DFT results

Calculations on N adatom overlayer on Rh(211) (slab area 1.07 × 10⁻¹⁴ cm² per cell) with rev-vdW-DF2 (remark: the surface itself rearranges) yield a Φ at 9.4 adsorbates per nm² of 5.69 eV, an adsorbate Bader charge, averaged over the adlayer, at 9.4 adsorbates/nm² of -0.72 e, a Φ at 13.1 adsorbates per nm² of 5.97 eV, an adsorbate Bader charge, averaged over the adlayer, at 13.1 adsorbates/nm² of -0.68 e, a Φ at 18.7 adsorbates per nm² of 6.16 eV and an adsorbate Bader charge, averaged over the adlayer, at 18.7 adsorbates/nm² of -0.68 e. Calculations on the (CH3)3CN adlayer on the Al-terminated Al3Ta(110) surface (slab area 1.86 × 10⁻¹⁴ cm² per cell) with rev-vdW-DF2 yield a Φ at 0.5 adsorbates per nm² of 3.79 eV, an adsorbate Bader charge, averaged over the adlayer, at 0.5 adsorbates/nm² of -1.56 e, a Φ at 1.1 adsorbates per nm² of 3.60 eV, an adsorbate Bader charge, averaged over the adlayer, at 1.1 adsorbates/nm² of -1.56 e, a Φ at 1.6 adsorbates per nm² of 3.44 eV and a Φ at 2.2 adsorbates per nm² of 3.26 eV. With rev-vdW-DF2, we obtain for O adatom overlayer on Hf/N-terminated HfN(100) (slab area 1.03 × 10⁻¹⁴ cm² per cell) (remark: the program warned about an electronic state) a Φ at 1.0 adsorbates per nm² of 3.20 eV and an adsorbate Bader charge, averaged over the adlayer, at 1.0 adsorbates/nm² of -1.20 e. Calculations on a free-standing 3.05 nm thick (001) film of TiAl [P4/mmm] (indices of the four-atom cell, 15 atomic layers, both faces Al-terminated) with PBEsol on rescaled r2SCAN geometries (remark: this method missed its lab check on elements' work functions) yield a work function of 4.17 eV.